DFT results

Within r2SCAN, Si_Al (next to 1 Ag, 6 Al and 5 Cu) in Ag3Cu2Al5 [Cm] (site fraction 1/15) is found to have a substitution energy of 0.85 eV.